DFT results

Ag$_{2}$As$_{2}$S$_{7}$ (C2/m), with the lattice vectors of Ag$_{2}$P$_{2}$S$_{7}$ / SCAN+rVV10 / density of states within about 0.4 eV of the Fermi energy: 0.511 states/eV per atom
C15 TaCo$_{2}$ / MACE-MPA-0 (machine-learned potential) / polycrystalline P-wave velocity: 5.162 km s⁻¹ / transverse elastic wave velocity in the polycrystal: 2.458 km s⁻¹ / Debye temperature (elastic): 352.4 K
Rb$_{2}$LiCrH$_{6}$ (P$\bar{3}$m1) / CAM-B3LYP / total magnetic moment per atom: 0.30 Bohr magnetons per atom
Rh$_{3}$Zn$_{2}$Sb (P$\bar{3}$m1) / DFT-r2SCAN / ΔH$_{f}$: -0.48 eV per atom